Computed values

Crystal; Symmetry; System; Method; Result
CO2; R-3c; pressurized to 1 GPa; mBJ; theoretical minimum direct energy gap 9.685 eV
NiAs-type PdTe; -; -; GGA-PBEsol; "stiffness matrix element C13 86.07 GPa; stiffness matrix element C33 174.1 GPa; stiffness matrix element C44 21.27 GPa; Poisson's ratio (Voigt–Reuss–Hill average) 0.405; polycrystalline longitudinal sound velocity 4.010 km/s; speed of sound (shear waves, polycrystal) 1.603 km/s"
ordered Cd0.5Hg0.5Se; P-4m2; -; GGA-PBEsol; "stiffness matrix element C44 21.86 GPa; Poisson's ratio (Voigt–Reuss–Hill average) 0.372; polycrystalline longitudinal sound velocity 3.231 km/s; speed of sound (shear waves, polycrystal) 1.460 km/s; Debye temperature from elastic wave velocities 160.3 K"
BaVNiAs2; I-4m2; up-up-down magnetic order; GGA-PBEsol; ⟨dNN⟩ 2.593 Å